Simulation summary

| Compound | Symmetry | Case | Method | Result |
|---|---|---|---|---|
| Y6SbO12 | R-3 | (14-50) surface, ending in 2 O over Y6SbO8 | r2SCAN | outer atoms move out from slab middle (O) -0.11 Å |
| CsFe<sub>2</sub>Se<sub>3</sub>(010) surface | Cmcm | Cs-terminated, with Se beneath | r²SCAN+rVV10 | outer atoms move out from slab middle (Cs) -0.20 Å |
| Y<sub>2</sub>AlGe<sub>3</sub>(100) surface | Pnma | terminated by a half layer of Y, with a half layer of Ge, a half layer of Y and Ge beneath | r2SCAN | outer atoms move out from slab middle (Y) -0.44 Å |
| Y4RhIr2 | R-3m | (01-12) surface, ending in half a plane of Rh over 2 Y | r2SCAN | outer atoms move out from slab middle (Rh) -0.50 Å |
| Cu<sub>2</sub>CdSiTe<sub>2</sub>S<sub>2</sub>(100) surface | C2 | terminated by a half layer of Cu, with Te beneath | r2SCAN | outer atoms move out from slab middle (Cu) -1.15 Å |
| cubic Laves phase LuAl<sub>2</sub>(100) surface | - | terminated by a half layer of Lu, with 2 Al beneath | r2SCAN | outer atoms move out from slab middle (Lu) -0.12 Å |
| NiCr<sub>2</sub>Se<sub>4</sub>(40-1) surface | C2/m | Se-terminated, with Cr, Se and Ni beneath | r2SCAN | outer atoms move out from slab middle (Se) -0.09 Å |
| CdSiN<sub>2</sub>(100) surface | Pna2<sub>1</sub> | N-terminated, with CdSi beneath | r2SCAN | outer atoms move out from slab middle (N) -0.02 Å |